First-principles data

formula	symmetry	system	method	remark	net magnetic moment [μB/atom]
CrCuSrS₃	Cmcm	spin spiral with a rotation angle of 120°	PBEsol+U	-	0.00
V₂ZrHfSe₂Te₆	Pm	-	r2SCAN+rVV10	-	0.25
Gd2InO2	I4/mmm	-	PBEsol	-	2.81
Ni₅Pt₂Fe₂Mn	P4mm	-	PBEsol	-	1.20
RhMn₃	P4̄m2	+5.4% [001]/[110] shear strain	PBEsol	-	0.00
CoNi2Pd	P4/mmm	+2% biaxial strain in the (001) plane	WC	-	0.85
OsS₂Br₁₂	C2/m	-	vdW-DF-C09	-	0.13
CsUCuSe3	Cmcm	-	r2SCAN	-	0.33
Mn6NiBi2	P-62m	-	HISS	doubtful	0.05
LaCoZn3	Pm-3m	at 5 GPa	WC	-	0.00
spinel nickel germanate	-	-	PBEsol+SOC	-	0.57
CoIrAl	F-43m	spins parallel	v2-sregTM	-	0.73